| compound | case | method | remark | result |
|---|---|---|---|---|
| reaction Ru(tmm)(CO)3* → Ru(CO)3* + tmm* on Ru(0001) precovered with 7.5 H per nm² | 1.59 nm² cell, tmm: trimethylenemethane | r2SCAN+rVV10//rev-vdW-DF2 | the same calculation in rev-vdW-DF2 missed its lab check on clean surfaces' barriers; DFT didn't follow the whole path | apparent activation energy relative to the gas-phase reactant -3.25 eV |
| wz-ZnO:Na,Ga with 16.7% Na and 16.7% Ga as percentages of all cation sites | fully relaxed Zn32Na8Ga8O48 supercell, one special quasi-random structure | r2SCAN+rVV10 | not checked against measurements | clamped static relative permittivity perpendicular to the c axis 8.96; static dielectric constant parallel to c at constant strain, ε∥^S 9.32 |
| gas-phase dissociative ionization e⁻ + MoOCl(OEt) → MoO(OEt) + Cl⁺ + 2 e⁻ | - | ωB97M-V//ωB97X-D3(BJ) | not checked against measurements | 0 K thermochemical limit for the reaction 17.35 eV |
| GaN (gallium mononitride) | Co(i), charge +2, spin 3/2, about C3v symmetry, nucleus: Ga with 4 N at 1.94 to 1.98 Å, 3.82 Å from the atom with the most spin, mean of 3 alike | PBEsol on HSE06 geometries | - | ⁶⁹Ga nuclear quadrupole coupling eQV_zz/h 8.27 MHz; spin-up minus spin-down electron count in the atom's Voronoi cell 0.003 electrons |